First-principles data

## Ag2 Ge1 S3 in Cc, monoclinic
r²SCAN results
remark: signs depend on the cell's orientation
r11 Pockels coefficient: 4.99 pm/V
r62 Pockels coefficient: -4.97 pm/V
r21 Pockels coefficient: -4.93 pm/V
r42 Pockels coefficient: 4.32 pm/V
r23 Pockels coefficient: 3.57 pm/V
r51 Pockels coefficient: 3.21 pm/V

## Ag1 Ni2 S4 V1 in P4̄2m, tetragonal, at 300 K
r²SCAN results
phonon frequency below which 50% of the heat is carried: 30 cm-1
phonon frequency below which 90% of the heat is carried: 84 cm-1

## CaLa2S4 in I-42d, at 600 K
r²SCAN results
cubic force at classical thermal amplitudes (% of harmonic): 22
four-phonon scattering as a percentage of all scattering of heat-carrying phonons: 15
tunnelling contribution as a percentage of thermal conductivity: 32

## Hf1 Nb1 O4 in I4₁md, tetragonal
r²SCAN results
shortest Nb–O bond length: 2.00 Å
shortest Hf–O bond length: 2.06 Å

## Al1 F9 In2 in P321, trigonal
r²SCAN results
remark: signs depend on the cell's orientation
piezoelectric constant d11: -3.6 pC/N
piezoelectric constant d14: -1.3 pC/N

## Ba1 Mg1 O8 Si2 Sr2 in P3̄m1, trigonal, at 600 K
r²SCAN results
a-axis lattice thermal conductivity of a single 100 nm grain: 1.5 W/m·K
phonon thermal conductivity in the b direction inside one 100 nm grain: 1.5 W/m·K
lattice thermal conductivity along the c axis within a single 100 nm grain: 1.5 W/m·K

## Ba5 N6 Ti2 in P1̄, triclinic, at 300 K
r²SCAN results
lattice thermal conductivity along the a axis: 1.2 W/m·K
κL,b: 1.4 W/m·K
lattice thermal conductivity along the c axis: 1.4 W/m·K

## Cu1 Sb1 Sr1 Te3 in P2₁/m, monoclinic, mobile holes (h⁺)
HSE06 + spin-orbit coupling results
900 K Seebeck coefficient when doped to 1e+18 carriers per cubic centimeter: 218 uV/K
900 K Seebeck coefficient when doped to 1e+19 carriers per cubic centimeter: 459 uV/K
900 K Seebeck coefficient when doped to 1e+20 carriers per cubic centimeter: 269 uV/K
900 K Seebeck coefficient when doped to 1e+21 carriers per cubic centimeter: 76 uV/K